Simulation summary

When interstitial H atom in the vicinity of the a-HfO2/a-In2O3 interface (host a-In2O3, depth from interface 2: 2.1 Å, bonded neighbors: 1 O at q = +1, 1 In at q = -1) is calculated with HSE06 (remark: one site in one model; shallow levels aren't counted), the charge state stable throughout the band gap of amorphous In2O3 is 1 e.